Computed values

Crystal; Space group; Method; Energy of formation [eV per atom]
LuY6SbSe7; #216; r²SCAN; -2.00
HgTe5; P3221; r²SCAN; -0.05